Simulation summary

Crystal, Symmetry, System, Theory, Remark, Formation energy [eV/atom]
Mg2GaAl3O8, R3m, -, LDA, doubtful: it includes the strain energy of another functional's geometry, -3.09
Al2PSb, Pmn21, -, SCAN, doubtful: it includes the strain energy of another functional's geometry, -0.42
Ta4Nb4Cr12CoNi3, C2/m, -, PBEsol, -, -0.10
Zn₃SrHg₄O₈, "R-3m, No. 166", -, HSE06, -, -0.99
GaIn₂P₂Sb, "Cm, No. 8", -, SCAN+rVV10, doubtful: it includes the strain energy of another functional's geometry, -0.23
Al₅Ni₂Co₂Ru, "Amm2, No. 38", -, PBEsol, -, -0.64
GaIr₂Ni₄Fe₅, "P1, No. 1", -, HSE06, doubtful: it includes the strain energy of another functional's geometry, -0.23
Sn₂InPdBa, "I4mm, No. 107", -, r²SCAN+SOC, doubtful: it includes the strain energy of another functional's geometry, -0.67
Ir3RuO8, Immm, -, PBEsol, -, -0.95
RuNaO₃, "C2/m, No. 12", -, TPSS, doubtful: it includes the strain energy of another functional's geometry, -1.15
Ta2VO6, C2/m, -, rSCAN, doubtful: it includes the strain energy of another functional's geometry, -2.90
NaCsSb, "I4/mmm, No. 139", -, optPBE-vdW, doubtful: it includes the strain energy of another functional's geometry, -0.45
ScPtAu, I4mm, -, PBEsol, -, -0.91
Ti4Rh4AsP3, P-43m, -, PET-OMAD-S (machine-learned potential), -, -0.98
MgLaCd, Cmcm, -, SCAN, doubtful: it includes the strain energy of another functional's geometry, -0.31
Ti2CuAlPt, Amm2, -, PBEsol, -, -0.54
Cu2ZnSiS2Te2, Fmm2, -, SevenNet-0 (machine-learned potential), -, -0.34
Ir₂Mo, "Cmcm, No. 63", -, HSE06, doubtful: it includes the strain energy of another functional's geometry, -0.36
niobium(IV) fluoride, "I4/mmm, No. 139", "atomically thin sheet, 1 layer", SevenNet-l3i5 (machine-learned potential), doubtful: it includes the strain energy of another functional's geometry, -2.82
CaMg5Ga2, Immm, -, r2SCAN, -, -0.21
Cu4Sn3Bi, Pmm2, -, HSE06, -, 0.02
InLa₃Ge, "Fmmm, No. 69", -, PET-MAD-S 1.6 (machine-learned potential), -, -0.71
Ag₃K₃As₂, "R-3m, No. 166", -, SevenNet-0+D3(BJ) (machine-learned potential), -, -0.35
TlHCl₂, "P2₁/m, No. 11", -, r²SCAN+rVV10, -, -0.90